wurtzite GaN (P63mc), defect pair of a gallium vacancy defect and scandium incorporated on the gallium sublattice, charge 0, spin 3/2, about Cs symmetry, nucleus: Ga with 4 N at 1.92 to 1.95 Å, 1.92 Å from the atom with the most spin, mean of 2 alike by HSE06 → ⁶⁹Ga quadrupolar coupling constant CQ 10.2 MHz, η 0.21, integrated spin magnetization in the atom's Voronoi volume -0.005 electrons, s-orbital spin population in the atom's PAW sphere -0.006 electrons, PAW-sphere p spin population of the atom -0.011 electrons, d contribution to the site's PAW-sphere spin magnetisation 0.009 electrons